DFT results

hexagonal AsC2ClCo4 in P-6m2, No. 187, at 4 GPa | PET-OMat-S (machine-learned potential) | mean atomic volume: 11 Å³ per atom